Computed values

- amorphous InGaZnO4 of low density (5.24 g/cm³), In atom (with a share of the trapped electrons; neighbours O at 2.06, 2.14 and 2.17 Å; nearest metal In at 2.84 Å; 1.57 Å from the defect) at an O vacancy with one H 4.2 Å away (charge -1; as H on metal; the missing O was bonded to 2 In and 1 Zn; the metals nearest to the vacant site are In at 1.6 Å, In at 1.8 Å, Zn at 2.2 Å, Zn at 2.6 Å and In at 3.4 Å): LAK on r²SCAN geometries (remark: such values missed their lab check, which had only other elements; a learned potential made the glass; metals trap two of the electrons, and in HSE06 such forms are almost never as stable as charge +1) nuclear quadrupole interaction constant C_Q(¹¹⁵In) 299 MHz, η (EFG) 0.30
- am-In2O3, In atom (bonded to 6 O at 2.06 to 2.44 Å) (the higher in coupling of 2 such), defect-free, quenched sample 6: r²SCAN (remark: such values missed their lab check, which had only other elements; a learned potential made the glass) nuclear quadrupole interaction constant C_Q(¹¹⁵In) 177 MHz, η (EFG) 0.56